crystal, space group, system, functional, remark, result
BaCu2S2, I4/mmm, +1.8% shear strain between [001] and [100], DFT (PBEsol), -, lowest zone-center optical phonon frequency (negative if imaginary) 74.48 cm^-1
Ca3Au2AgTl3, P-62m, -, r2SCAN meta-GGA, doubtful, average DOS within approximately ±0.2 eV of the Fermi level 0.517 states/eV per atom